Computed values

Within LAK on r2SCAN geometries, an O atom (bonded to 1 In and 2 Ga; 3.89 Å from the defect) at an O vacancy holding one H (charge -1; as H on metal; the missing O was bonded to 2 In and 1 Ga; nearest metals In at 2.0 Å, In at 2.0 Å, In at 3.4 Å, In at 3.4 Å and In at 3.5 Å) in amorphous InGaO_x (In/Ga = 3/1) (remark: such values missed their lab check; a learned potential made the glass; metals trap two of the electrons, and in HSE06 such forms are almost never as stable as charge +1) is found to have a ¹⁷O quadrupole coupling C_Q (eQV_zz/h) of 4.67 MHz. Within HSE06 on r2SCAN geometries, an O atom (bonded to 4 In at 2.07 to 2.42 Å) in amorphous mixed oxide of indium, gallium and zinc in the atomic proportions 5:1:6 (defect-free, quenched sample 3) (remark: such values missed their lab check; a learned potential made the glass) is found to have a ¹⁷O quadrupole coupling C_Q (eQV_zz/h) of 2.43 MHz. An O atom (bonded to 3 In and 1 Ga; to 2 In, 1 Ga and 1 Zn without the defect; 3.57 Å from the defect) at an O vacancy (charge 0; the missing O was bonded to 2 In and 1 Zn; nearest metals In at 1.8 Å, Zn at 2.2 Å, In at 2.5 Å, Ga at 3.3 Å and In at 3.6 Å) in InGaZnO4 in a low-density amorphous state at 4.75 g/cm³ was studied in HSE06 on r2SCAN geometries (remark: such values missed their lab check; a learned potential made the glass; includes a lasting rearrangement of the glass), where its ¹⁷O quadrupole coupling C_Q (eQV_zz/h) equals 2.52 MHz. Within r2SCAN, an O atom (bonded to 1 Ga and 3 Zn at 1.93 to 2.02 Å) in amorphous mixed oxide of indium, gallium and zinc in the atomic proportions 1:2:1 (defect-free, quenched sample 4) (remark: such values missed their lab check; a learned potential made the glass) is found to have a ¹⁷O quadrupole coupling C_Q (eQV_zz/h) of 1.45 MHz and a η (EFG) of 0.56. An O atom (bonded to 2 In and 2 Zn; 3.94 Å from the defect) at an O vacancy holding two H (charge 0; as two H on metals; the missing O was bonded to 3 In and 1 Zn; nearest metals Zn at 2.1 Å, In at 2.2 Å, In at 2.3 Å, In at 2.5 Å and Zn at 3.1 Å) in amorphous mixed oxide of indium, gallium and zinc in the atomic proportions 4:2:3 was studied in LAK on r2SCAN geometries (remark: such values missed their lab check; a learned potential made the glass), where its ¹⁷O quadrupole coupling C_Q (eQV_zz/h) equals -1.92 MHz. An O atom (bonded to 3 In and 1 Zn; 3.47 Å from the defect) at interstitial H (charge +1; as a hydroxyl; nearest metals In at 2.6 Å, In at 2.8 Å, Ga at 2.8 Å, In at 2.9 Å and Ga at 3.1 Å) in amorphous mixed oxide of indium, gallium and zinc in the atomic proportions 2:1:1 was studied in HSE06 on r2SCAN geometries (remark: such values missed their lab check; a learned potential made the glass), where its ¹⁷O quadrupole coupling C_Q (eQV_zz/h) equals 3.55 MHz. An O atom (bonded to 1 Ga and 3 Zn at 1.83 to 2.07 Å) in amorphous mixed oxide of indium, gallium and zinc in the atomic proportions 3:1:2 (defect-free, quenched sample 4) was studied in r2SCAN (remark: such values missed their lab check; a learned potential made the glass; the sign means little, as η is near 1), where its ¹⁷O quadrupole coupling C_Q (eQV_zz/h) equals 2.38 MHz and its η (EFG) equals 0.95. An O atom (bonded to 1 In and 3 Zn; 3.68 Å from the defect) at interstitial H (charge +1; as a hydroxyl; nearest metals Zn at 2.4 Å, Zn at 2.4 Å, Zn at 2.5 Å, Zn at 2.9 Å and Zn at 2.9 Å) in amorphous InZnO_x (In/Zn = 1/3) was studied in HSE06 on r2SCAN geometries (remark: such values missed their lab check; a learned potential made the glass), where its ¹⁷O quadrupole coupling C_Q (eQV_zz/h) equals -2.11 MHz. An O atom (bonded to 3 Ga at 1.84 to 1.95 Å) in non-crystalline Ga2O3 (defect-free, quenched sample 1) was studied in r2SCAN with semicore states (remark: such values missed their lab check; a learned potential made the glass), where its ¹⁷O quadrupole coupling C_Q (eQV_zz/h) equals 5.61 MHz. Within r2SCAN, an O atom (bonded to 4 In; 3.37 Å from the defect) at an O vacancy holding two H (charge +2; as one H on metal and a hydroxyl; the missing O was bonded to 3 In; nearest metals In at 2.1 Å, In at 2.1 Å, In at 2.3 Å, In at 3.4 Å and In at 3.6 Å) in amorphous In-Zn oxide (In:Zn = 5:1) (remark: such values missed their lab check; a learned potential made the glass; includes a lasting rearrangement of the glass) is found to have a ¹⁷O quadrupole coupling C_Q (eQV_zz/h) of -2.94 MHz and a η (EFG) of 0.38. An O atom (bonded to 1 In, 1 Ga and 2 Zn; 2.93 Å from the defect) at an O vacancy (charge 0; the missing O was bonded to 1 In, 1 Ga and 2 Zn; nearest metals Zn at 1.8 Å, Ga at 2.1 Å, In at 2.5 Å, Zn at 2.6 Å and Zn at 2.9 Å) in amorphous In-Ga-Zn oxide (In:Ga:Zn = 1:1:2) was studied in r2SCAN (remark: such values missed their lab check; a learned potential made the glass), where its ¹⁷O quadrupole coupling C_Q (eQV_zz/h) equals -3.37 MHz and its η (EFG) equals 0.84. An O atom (bonded to 2 In and 1 Ga at 1.81 to 2.18 Å) in amorphous mixed oxide of indium, gallium and zinc in the atomic proportions 3:1:1 (defect-free, quenched sample 1) was studied in r2SCAN with semicore states (remark: such values missed their lab check; a learned potential made the glass), where its ¹⁷O quadrupole coupling C_Q (eQV_zz/h) equals 4.24 MHz.